{"compound": "Ni4TiGeO8", "space_group": "F-43m", "system": "+0.75% biaxial strain in the (111) plane", "method": "PBEsol", "unit-cell parameter a [angstrom]": 8.255, "theoretical density [g/cm^3]": 5.708, "average nearest-neighbor distance ⟨dNN⟩ [angstrom]": 1.881, "minimum distance from Ge to its nearest neighbors [angstrom]": 1.806, "longest center-to-vertex distance in the Ge coordination polyhedron [angstrom]": 1.809, "strain along the (111) plane normal [%]": -0.788}
{"compound": "rocksalt HfC", "method": "PBEsol", "cell volume per atom [Å3/atom]": 12}